Simulation summary

When LiCuIn2Te4 (I-4) (+3% biaxial strain in the (001) plane) is calculated with GLLB-SC, the theoretical minimum direct energy gap is 1.264 eV.
When CdI2-type NiO₂ (+0.75% biaxial strain parallel to (0001)) is calculated with hybrid DFT (HSE06), the theoretical minimum direct energy gap is 2.457 eV.